According to PBEsol, 10H-silicon carbide [P3m1] has a lowest optical phonon at the zone centre (negative if imaginary) of 89.56 cm⁻¹, a mean electronic relative permittivity of 7.187, a long-wavelength refractive index (mean over directions) of 2.681 and a birefringence (extraordinary less ordinary index) of 0.052. Experimentally, SiC (3C, F-43m) has an electronic permittivity of 6.52. Experimentally, SiC (phase not stated) has a refractive index of 2.65 (powder) and a size of the birefringence of 0.043 (visible).

At the PBEsol level, tetragonal PtRh2Sc [P4/mmm] shows a lowest optical phonon at the zone centre (negative if imaginary) of 152.1 cm⁻¹, a resistivity from phonons at 300 K (in the basal plane) of 12.24 μΩ cm, a resistivity from phonons at 300 K (along c) of 10.86 μΩ cm, an electron-phonon coupling constant λ of 0.348 and an electrons' mean free path at 300 K of 6.865 nm.